[r²SCAN] Cs4PtO4 (#12), under biaxial strain of +3% in the (001) plane: longest distance from O to its first shell of neighbours = 1.952 Å, strain normal to the (001) plane = -1.871 %
[r²SCAN+D3(BJ)] CN6O (#62), pressure: 4 GPa: longest distance from O to its first shell of neighbours = 1.216 Å, change in volume = -15.38 %
[r²SCAN+D3(BJ)] C6H3Cl2NO2 (#11), pressure: 4 GPa: longest distance from O to its first shell of neighbours = 1.226 Å, change in volume = -16.24 %
[HSE] Pb2Zr3O8 (#12), under biaxial strain of +0.5% in the (010) plane: longest distance from O to its first shell of neighbours = 2.318 Å, strain normal to the (010) plane = -0.233 %
[GGA-PBEsol] AuSb3O6 (#10), pressure: 10 GPa: longest distance from O to its first shell of neighbours = 2.353 Å, change in volume = -10.70 %
[r²SCAN+D3(BJ)] C6H8O4 (#1), pressure: 2 GPa: longest distance from O to its first shell of neighbours = 1.440 Å
[r²SCAN] IrMoO5 (#38), pressure: 8 GPa: longest distance from O to its first shell of neighbours = 2.050 Å, change in volume = -3.416 %
[HSE] SrNbNO2 (#46), pressure: 5 GPa: longest distance from O to its first shell of neighbours = 1.997 Å, change in volume = -3.288 %
[r²SCAN+rVV10] alpha-MoO3 (#62), under biaxial strain of +1.6% in the (010) plane: longest distance from O to its first shell of neighbours = 1.941 Å, strain normal to the (010) plane = -0.492 %
[GGA-PBEsol] SrV10O15 (#64), uniaxial strain ε = +2% along [010]: longest distance from O to its first shell of neighbours = 2.185 Å, mean transverse strain = -0.782 %
[GGA-PBEsol] LaSO (Cmce): longest distance from O to its first shell of neighbours = 2.401 Å
[HSE06+D3] C16H10ZnN4O2 (#2): longest distance from O to its first shell of neighbours = 1.275 Å
[r²SCAN] Na8Mo2N4SO3 (#1), pressure: 7.5 GPa: longest distance from O to its first shell of neighbours = 1.883 Å, change in volume = -12.45 %
[r²SCAN] Lu4CO3 (#65), under biaxial strain of -3% in the (001) plane: longest distance from O to its first shell of neighbours = 2.390 Å, strain normal to the (001) plane = 1.870 %
[r²SCAN] CaCuO2 (#65), under biaxial strain of +3% in the (010) plane: longest distance from O to its first shell of neighbours = 1.970 Å, strain normal to the (010) plane = -0.920 %
[r²SCAN] Rb4O8ICl3 (Imm2): longest distance from O to its first shell of neighbours = 1.869 Å
[HSE] CaTiGe2O7 (#5), under biaxial strain of -1% in the (001) plane: longest distance from O to its first shell of neighbours = 1.916 Å, strain normal to the (001) plane = 0.974 %
[r²SCAN+D3(BJ)] C16H6N4O4 (#4), pressure: 3 GPa: longest distance from O to its first shell of neighbours = 1.228 Å, change in volume = -11.98 %
[HSE06+D3] alpha-oxygen (O), pressure: 4.5 GPa: longest distance from O to its first shell of neighbours = 1.207 Å, change in volume = -29.69 %
[GGA-PBEsol] ZrMoWO8 (#8), uniaxial strain ε = -1.5% along [010]: longest distance from O to its first shell of neighbours = 1.815 Å, mean transverse strain = 0.843 %
[r²SCAN] BaTi2O5 (#62): longest distance from O to its first shell of neighbours = 2.004 Å
[r²SCAN] post-perovskite Fe2O3 (#63), under biaxial strain of +2.4% in the (010) plane: longest distance from O to its first shell of neighbours = 2.076 Å, strain normal to the (010) plane = -1.653 %
[r²SCAN] β-Al2TiO5 (#63), under biaxial strain of -2.4% in the (001) plane: longest distance from O to its first shell of neighbours = 2.169 Å, strain normal to the (001) plane = 2.151 %
[r²SCAN] monoclinic CaGe2O5, under biaxial strain of -1.2% in the (100) plane: longest distance from O to its first shell of neighbours = 1.959 Å, strain normal to the (100) plane = 0.556 %